DFT results

| Crystal | Space group | Functional | Volume [Å³/atom] |
|---|---|---|---|
| tetragonal Fe3 Ge1 Zr8 | P422, tetragonal | DFT-r2SCAN | 19.4 |